First-principles data

| crystal | symmetry | system | theory | remark | result |
|---|---|---|---|---|---|
| wurtzite indium nitride | - | zirconium atom occupying an indium lattice site (Zr_In), q = +1, without phonon-carrier scattering, orientational average | r²SCAN + T-matrix and Boltzmann transport | this method missed its lab check on dopants that give free carriers; the defect's scattering is probably a little low | defect concentration for a 10% reduction in lattice thermal conductivity at 300 K 1.7e+19 cm⁻³; defect concentration for a 50% reduction in lattice thermal conductivity at 300 K 3.8e+20 cm⁻³ |
| ZnTe | F-43m | Mg on Zn's site, neutral | r²SCAN + T-matrix and Boltzmann transport | this method missed its lab check; the change in the bonds probably reaches beyond the atoms calculated | defect concentration for a 10% reduction in lattice thermal conductivity at 300 K 9.9e+19 cm⁻³ |
| 4H-silicon carbide | P6_3mc, hexagonal | niobium atom occupying a silicon lattice site (Nb_Si), 4H, Si(k) site, neutral charge state, 1 unpaired electron, directionally averaged | r²SCAN + T-matrix and Boltzmann transport | this method missed its lab check; leaves out scattering by the defect's spin or reorientation; rough, as its electronic state depends on the k-points; the force constants are rough | defect concentration for a 10% reduction in lattice thermal conductivity at 300 K 1.5e+18 cm⁻³; defect concentration for a 50% reduction in lattice thermal conductivity at 300 K 3.9e+19 cm⁻³ |
| c-boron nitride | - | carbon in an interstitial position (C_i), charge state -1, 1 unpaired electron, free-carrier scattering neglected | r²SCAN + T-matrix and Boltzmann transport | this method missed its lab check on dopants that give free carriers; the defect's scattering is probably a little low; leaves out scattering by the defect's spin or reorientation | defect concentration for a 10% reduction in lattice thermal conductivity at 300 K 5.3e+18 cm⁻³; defect concentration for a 50% reduction in lattice thermal conductivity at 300 K 8.5e+19 cm⁻³ |
| B4 zinc oxide | - | iron in an interstitial position (Fe_i), charge state +2, 4 unpaired electrons, free-carrier scattering neglected, directionally averaged | r²SCAN + T-matrix and Boltzmann transport | this method missed its lab check on dopants that give free carriers; the defect's scattering is probably a little low; leaves out scattering by the defect's spin or reorientation | defect concentration for a 10% reduction in lattice thermal conductivity at 300 K 9e+18 cm⁻³; defect concentration for a 50% reduction in lattice thermal conductivity at 300 K 1.3e+20 cm⁻³ |
| beta-silicon nitride | - | phosphorus atom occupying a silicon lattice site (P_Si), q = -3, P relaxed off-site to a vacancy–interstitial-like geometry, no electron–phonon scattering, isotropic average | HSE06 (partly with r²SCAN force constants) + T-matrix and Boltzmann transport | the same calculation in r2SCAN missed its lab check on dopants that give free carriers; the defect's scattering is probably a little low; may not be converged in the phonon mesh; this method makes the pure crystal's conductivity far too high; a defect's relative effect may be much too large | defect concentration for a 10% reduction in lattice thermal conductivity at 300 K 3.7e+18 cm⁻³; defect concentration for a 50% reduction in lattice thermal conductivity at 300 K 5.5e+19 cm⁻³ |
| zinc-blende BP | F-43m | Cu on B's site, charge -2, no free-carrier scattering | PBEsol (partly with r²SCAN force constants) + T-matrix and Boltzmann transport | the same calculation in r2SCAN missed its lab check on dopants that give free carriers; from a small supercell, whose images affect the defect strongly | defect concentration for a 10% reduction in lattice thermal conductivity at 300 K 1.3e+18 cm⁻³; defect concentration for a 50% reduction in lattice thermal conductivity at 300 K 3e+19 cm⁻³ |
| diamond cubic Si | Fd-3m | interstitial Cu, neutral, 1 unpaired electron | PBEsol (partly with r²SCAN force constants) + T-matrix and Boltzmann transport | the same calculation in r2SCAN missed its lab check; leaves out scattering by the defect's spin or reorientation; sensitive to a small gap between the defect's levels | defect concentration for a 10% reduction in lattice thermal conductivity at 300 K 3.2e+18 cm⁻³; defect concentration for a 50% reduction in lattice thermal conductivity at 300 K 9.6e+19 cm⁻³ |
| bixbyite indium oxide | - | silicon atom occupying an oxygen lattice site (Si_O), charge state +4, Si relaxed off-center, resembling an interstitial–vacancy pair, free-carrier scattering neglected | PBEsol (partly with r²SCAN force constants) + T-matrix and Boltzmann transport | the same calculation in r2SCAN missed its lab check on dopants that give free carriers; the defect's scattering is probably a little low | defect concentration for a 10% reduction in lattice thermal conductivity at 300 K 4.3e+18 cm⁻³; defect concentration for a 50% reduction in lattice thermal conductivity at 300 K 7.8e+19 cm⁻³ |